DFT results

When the (100) face of CuClI (P-1) (16.2 Å film) is calculated with LDA (remark: doubtful: it includes the strain energy of another functional's geometry), the γ_surf is 0.36 J m⁻².